Simulation summary

HSE06 run on SrSi7N10 (space group Pc, monoclinic) finished: calculated least direct gap = 5.58 eV
HSE06 run on Cu2CdO4 (space group I41/a) finished: calculated least direct gap = 1.76 eV, calculated band gap with spin-orbit coupling = 1.76 eV
HSE06 run on Mg5Li3GeSb3 (space group R3m, rhombohedral) finished: calculated least direct gap = 1.67 eV
r2SCAN+rVV10 run on SnZnCu2Se2S2 (space group Fmm2, orthorhombic) finished: calculated least direct gap = 0.14 eV, calculated band gap with spin-orbit coupling = 0.14 eV
HSE06 run on CdHg2Te2Se (space group Cmc2_1, orthorhombic) finished: calculated least direct gap = 0.48 eV
HSE06 run on Al2Ti6O (space group Fm-3m, cubic) finished: calculated least direct gap = 0.32 eV
HSE06 run on Ga2Ru (space group Fddd, orthorhombic) finished: calculated least direct gap = 1.52 eV, calculated band gap with spin-orbit coupling = 0.59 eV [expt.: band gap 0.42 eV (thermal gap)]
r2SCANh run on rock salt CoO finished: calculated least direct gap = 3.22 eV, density = 6.55 g/cm³, energy above competing phases = 9 meV/atom [expt.: density 6.47 g/cm³ (slightly cobalt-deficient Co1-xO)]